Calculated properties

ZnIn2VO6 (zinc indium vanadium oxide) (P1), N(O) (site 3 of 6), on 1 of 18 sublattice sites | DFT (r2SCAN) | substitution energy 3.18 eV
KHBr2(11-20) surface (P6_3/mmc), film 12.8 angstroms in thickness | DFT (r2SCAN) | ionization energy 6.59 eV
In2Ga6N7As (P3m1), neutral v(In) (site 1 of 2), 48-atom host supercell | hybrid DFT (HSE06) (remark: doubtful: the moment doesn't fit the electron count, so bands are partly filled on this k-mesh) | calculated energy of the lowest unoccupied state relative to the highest occupied state 0.000 eV | net spin magnetisation per cell 2 μ_B | maximum atom-resolved spin moment 0.499 μ_B
TiVRhGa (F-43m), (110) surface, 10.8 Å film | DFT (LDA) | WF 4.68 eV
Li2In2STe3 (C2), neutral v(Te) (site 2 of 2), 32-atom simulation cell, with respect to the elemental phases | r2SCAN+D3(BJ) (remark: doubtful: it includes the strain energy of another functional's geometry) | defect formation energy 2.19 eV
SrTa2O6 (strontium tantalum oxide) (P4/mmm), neutral v(Ta), 36-atom host supercell | DSH (remark: doubtful) | calculated largest eigenvalue gap in the neighborhood of the Fermi level 4.074 eV; vs experimental value: undoped SrTa2O6 (phase not stated): band gap 4.4 eV (powder)
SrPtWO6 (P312) | SCAN+rVV10 | hole effective mass mh* harmonically averaged over directions 1.546 m_e
Co2Pd (P-62m), (10-10) surface, 15.5 Å film | DFT-PBEsol | average nearest-neighbor distance ⟨dNN⟩ 2.460 Å | vertical distance between the film's topmost and bottommost nuclei 14.49 Å | shortest interatomic contact 2.293 Å
NbNi2Al5 intermetallic (I4/mmm), (100) surface, film 3.9 angstroms in thickness | hybrid DFT (HSE06) | calculated energy band gap 0.00 eV
NbIrIn (P-62m), (10-10) surface, 13.3 Å film | DFT (LDA) | WF 4.44 eV
ScZrAl intermetallic (I4mm), (100) surface, film 11.0 angstroms in thickness | HISS | calculated energy band gap 0.00 eV
MoCo3Ni4 intermetallic (I4/mmm), (100) surface, film 6.9 angstroms in thickness | hybrid DFT (HSE06) | WF 4.21 eV
orthorhombic BiF3, neutral v(F) (3-fold site), 32-atom host supercell | hybrid DFT (HSE06) | calculated largest eigenvalue gap in the neighborhood of the Fermi level 3.086 eV | calculated energy of the lowest unoccupied state relative to the highest occupied state 1.429 eV | net spin magnetisation per cell 1 μ_B | maximum atom-resolved spin moment 0.177 μ_B
CsPH (P1), K(Cs) (10-fold site), on 1 of 12 sublattice sites | DFT (r2SCAN) | lattice parameter a 5.505 Å | lattice parameter b 6.415 Å | unit-cell parameter c 6.556 Å | average distance from the impurity site to the 10 nearest atoms 3.369 Å | volume change per atom -2.026 %
Mo4Co3 intermetallic (P6/mmm), vanadium atom occupying a molybdenum lattice site (14-fold site), 25% V doping | DFT-PBEsol (remark: doubtful) | density of states within about 0.4 eV of the Fermi energy 1.011 states/eV per atom
Pb8SSe3Te4 (R-3m), Cl(Se), on 1 of 6 sublattice sites | DFT (r2SCAN) | substitution energy -0.06 eV
PtCu6 intermetallic (R-3), neutral v(Cu), 28-atom cell, Cu-rich growth conditions | hybrid DFT (HSE06) (remark: doubtful: it includes the strain energy of another functional's geometry) | defect formation energy 1.03 eV
HfFePtAl (F-43m), (110) surface, 6.6 Å film | mBEEF (remark: doubtful: it includes the strain energy of another functional's geometry) | specific surface energy 1.91 J/m²
P2Se (P2_1/m), Si(P) (next to 3 P), on 1 of 16 sublattice sites | HSE06+D3(BJ) | calculated largest eigenvalue gap in the neighborhood of the Fermi level 0.416 eV | calculated energy of the lowest unoccupied state relative to the highest occupied state 0.000 eV
Cr2Ti2NbN5 (I4mm), neutral Cr vacancy (site 2 of 2), 50-atom cell | DFT-PBEsol (remark: not the ground state; doubtful) | net spin magnetisation per cell 19.32 μ_B
Na3CrCl6 (sodium chromium chloride) (P-31c), S(Cl), on 1 of 24 sublattice sites | DFT (LDA) (remark: doubtful: it includes the strain energy of another functional's geometry) | substitution energy 2.60 eV
TiRuFeGe (titanium ruthenium iron germanide) (F-43m), (110) surface, film 10.4 angstroms in thickness | r2SCAN+rVV10 (remark: doubtful: the cells may be in different spin or electronic states, so their differences needn't come from the stated change) | specific surface energy 2.80 J/m²
Hf3Pt2Se10 (hafnium platinum selenide) (C2/m), isolated sheet, 1-layer-thick film | vdW-DF-C09 (remark: doubtful) | effective mass of electrons 0.55 m_e
Cd4HgS4Te(100) surface (Imm2), film 6.4 angstroms in thickness | hybrid DFT (HSE06) | calculated energy band gap 1.63 eV
Sc4FeBi intermetallic (C2/c), (001) surface, film 7.7 angstroms in thickness | mBEEF | density of states within about 0.2 eV of the Fermi energy 0.992 states/eV per atom
YAlGeO5 (Pbam), Si(Ge), on 1 of 4 sublattice sites | hybrid DFT (HSE06) | calculated largest eigenvalue gap in the neighborhood of the Fermi level 6.206 eV | calculated energy of the lowest unoccupied state relative to the highest occupied state 6.206 eV
CaSc2Zn9 intermetallic (C2/m), Au(Zn) (site 2 of 3), on 1 of 27 sublattice sites | DFT (r2SCAN) | density of states within about 0.4 eV of the Fermi energy 0.537 states/eV per atom
Ra2CdBi2 (Ibam), neutral Bi vacancy, 30-atom cell, from the pure elements | PET-MAD-S 1.6 (machine-learned potential) | defect formation energy 2.01 eV
MoIr2 intermetallic (I4_1/amd), (001) surface, film 17.3 angstroms in thickness | HLE17 | calculated energy band gap 0.00 eV
Ti8C3P2N3 (P-3m1) | DFT (r2SCAN) | density of states within about 0.4 eV of the Fermi energy 0.316 states/eV per atom
TlHfS2F (P2_1/m), neutral v(S) (2-fold site), 30-atom host supercell | r2SCAN+SOC | calculated largest eigenvalue gap in the neighborhood of the Fermi level 1.985 eV | calculated energy of the lowest unoccupied state relative to the highest occupied state 0.184 eV
LuScZrO5 (lutetium scandium zirconium oxide) (Cmc2_1), neutral v(Lu), 32-atom simulation cell, with respect to the elemental phases | SevenNet-0 (machine-learned potential) | defect formation energy 12.15 eV